DFT results

AlYN2 (#123)
functional: SevenNet-0 (machine-learned potential)
incompressibility: 197 GPa

SnGe3O7 (#5)
functional: MACE-MPA-0+D3(BJ) (machine-learned potential)
incompressibility: 112 GPa

AlIn3As4 (#156)
functional: DFT (PBEsol)
incompressibility: 57 GPa

ZnCoO2 (#8)
functional: MACE-MPA-0 (machine-learned potential)
incompressibility: 126 GPa

TaHfO4 (#166)
functional: MACE-MPA-0 (machine-learned potential)
incompressibility: 281 GPa

ScNbMnCo (P4mm)
functional: PET-OMat-S (machine-learned potential)
incompressibility: 143 GPa

TaYBa2S6 (#225), at 4 GPa
functional: MACE-MPA-0 (machine-learned potential)
incompressibility: 74 GPa

Mg (#12)
functional: EAM (force field)
incompressibility: 37 GPa
measured: Mg (hcp, P63/mmc): bulk modulus 35 GPa (298 K)

α-Sn
functional: DFT (r2SCAN)
incompressibility: 43 GPa
measured: bulk modulus 42.5 GPa (semiconducting form)

Cd3In (#221)
functional: DFT (PBEsol)
incompressibility: 57 GPa

SnSi5 (#156)
functional: GFN1-xTB (tight binding)
incompressibility: 76 GPa

NbPbO3 (#221), on the lattice of BaNbO3
functional: PET-OMAD-S (machine-learned potential)
incompressibility: 172 GPa